formula; symmetry; system; functional; remark; result
Mn₄BeAlB₄; Pmma; -; r²SCAN; -; bulk modulus K 139 GPa
La2TcC2; Pnma; -; r2SCAN+DMFT at 600 K with a fixed double counting, paramagnetic; -; "E_g (DMFT, paramagnetic) 0.0 eV; correlation-induced mass enhancement calculated with DMFT 1.03; Sommerfeld coefficient γ per formula unit from DMFT 5.5 mJ/(mol K²); largest equal-time local moment along one axis in DMFT 1.67 Bohr magnetons; maximum persistent local moment μ_loc (one Cartesian component, paramagnetic DMFT) 0.05 Bohr magnetons"
RbTlI₂Br₂; Pnna; -; HSE; -; "computed minimum direct energy gap 2.55 eV; density 4.10 g cm⁻³; energy relative to competing phases 1 meV per atom"
BaMnZn₂GeAs; Cmcm; -; r²SCAN; -; "density 6.03 g cm⁻³; energy relative to competing phases 52 meV per atom; cohesive energy E_c 3.05 eV atom⁻¹; DOS at E_F 0.17 per eV per atom"
ordered CrSeI₀.₅Br₀.₅; P3m1; (10-13) facet; r2SCAN+rVV10; may be polar; specific surface energy 0.5 J/m2
TiV₈; I4/mmm; -; r²SCAN; -; bulk modulus K 134 GPa
Li₆Ni₂CuN₃; R-3; -; GGA-PBEsol; -; atomic volume 11 Å^3/atom
Mg₃Mn₂N₄; R-3m; -; r²SCAN; -; formation enthalpy -0.7 eV atom⁻¹
Bi₂SiSe₅; P-1; -; r2SCAN+rVV10; -; atomic volume 29 Å^3/atom
LaTa₅N₄; P6₃/mmc; -; r²SCAN; -; formation enthalpy -1.0 eV atom⁻¹
SnVO₂; Pc; -; r2SCAN+U+rVV10; -; "density 5.66 g cm⁻³; energy relative to competing phases 56 meV per atom; DOS at E_F 0.08 per eV per atom"
HfTa₂W₃; R3m; -; r²SCAN; -; atomic volume 18 Å^3/atom
MgPdCu; P3; -; r²SCAN; -; atomic volume 14 Å^3/atom
Sr2ZnSeO6; P63/mmc; -; r²SCAN; -; magnetization M 0.0 μB/atom
Cs₁₀MoAs₁₄O₃SI₂; P1; -; r²SCAN; -; ion-clamped dielectric constant (r²SCAN) 4.31
Y2O3; Fddd; -; r²SCAN; -; magnetization M 0.0 μB/atom
WO₃(N₂O₄); P-42₁m; -; r2SCAN+rVV10; -; atomic volume 15 Å^3/atom
RbScCl₃; Pnma; -; HSEsol; -; magnetization M 0.0 μB/atom
Ca2SiO4; Pbam; -; DD-RSH-CAM; -; computed E_gap 6.8 eV
Ga₂TiO₂; Pmma; -; r²SCAN; -; atomic volume 14 Å^3/atom
Cu₃ZrO₄; Pm-3m; -; r²SCAN; the magnetic order is undecided; magnetization M 0.1 μB/atom
Sc₈Ni₅Ga₃; Pm-3m; (1 1 0) facet, ISPIN = 1; GGA-PBEsol; -; specific surface energy 1.4 J/m2
Ni₂Pd₆B; Fm-3m; u: 5.0, double counting: fixed, bands: pbesol, kelvin: 600; PBEsol+DMFT at 600 K with U = 5 eV and a fixed double counting; -; share of the density of states projected onto magnetic ions at the poorer gap edge in dynamical mean-field theory (0 if there is no gap or a wide band sets it) 0.00 %
Ag₃CdFe₃F₁₄; R-3m; -; r²SCAN; -; "stabilisation energy of the lowest-energy order found (collinear or non-collinear) with respect to the candidate's own magnetic order 10.7 meV per magnetic atom; energy gain of noncollinear order at fixed geometry 11.1 meV per magnetic atom; angle between the nearest non-collinear spins 120 °; noncollinear stabilization energy relative to the most stable collinear configuration 10.2 meV per magnetic atom; energy gain of noncoplanar order over the lowest coplanar or collinear state 0.0 meV per magnetic atom; ΔE = E(FM) − E(lowest order, noncollinear included) 86 meV per magnetic atom"